Computed values

Compound & Space group & Functional & Clamped-ion permittivity ε∞ computed with the r2SCAN functional \\
\hline
rhombohedral AgCsF6 & R-3 & r2SCAN & 2.69 \\
Bi2InPSe3 & P3m1 & r2SCAN & 19.01 \\
orthorhombic TlZnMoO5H & Pnma & r2SCAN & 4.15 \\
monoclinic Cu3KSe2 & C2/m & r2SCAN & 8.41 \\
monoclinic LaKSiS4 & P21 & r2SCAN & 4.26 \\
monoclinic lithium thiophosphate (Li3PS4) & Cm & r2SCAN & 3.97 \\
rhombohedral ZnBa2TeO6 & R-3m & r2SCAN & 3.96 \\
trigonal cesium hexafluorohafnate (Cs2HfF6) & P-3m1 & r2SCAN & 2.23 \\
monoclinic nickel diphosphide & C2/c & r2SCAN & 21.81 \\
rhombohedral Ti2ScNaN4 & R-3m & r2SCAN & 9.32 \\
Ba2SeO5 & I4mm & r2SCAN & 3.18 \\
orthorhombic AgRbSe & Cmcm & r2SCAN & 4.39 \\
tetragonal cesium hexabromobismuthate(III) (Cs3BiBr6) & P42/m & r2SCAN & 3.40 \\
triclinic SnCd3Se5 & P1 & r2SCAN & 7.06 \\
tetragonal Ga7Cu3S12 & P-4 & r2SCAN & 6.37 \\
tetragonal Zn2SbI & I-42d & r2SCAN & 7.76 \\
LiMg2AlTe4 & I-4 & r2SCAN & 5.28 \\
tetragonal WLi4O5 & I4 & r2SCAN & 3.83 \\
triclinic Rb3NO2Br2 & P1 & r2SCAN & 2.33 \\